First-principles data

Calculations on tetragonal PtNi3Ge2Si2 (P4mm) ((001)-plane biaxial strain: -1%) with PBEsol yield a density of states within about 0.2 eV of the Fermi level of 0.324 states/eV per atom.